| Crystal | Space group | Method | Result |
|---|---|---|---|
| YSc2CBi | P4/mmm | r2SCAN meta-GGA | states at the Fermi level per eV per atom of its element (Y 4d) 0.79; states at the Fermi level per eV per atom of its element (Sc 3d) 1.03; states at the Fermi level per eV per atom of its element (C 2p) 0.091; states at the Fermi level per eV per atom of its element (Bi 6s) 0.031; states at the Fermi level per eV per atom of its element (Bi 6p) 0.078 |
| Ca2InSn | P4/mmm | r2SCAN meta-GGA | quadrupole coupling size (In) 305 MHz; highest NQR line (In) 50.8 MHz; field gradient Vzz (Sn) -20.6 ×10²¹ V/m²; field gradient's asymmetry (Sn) 0.00 |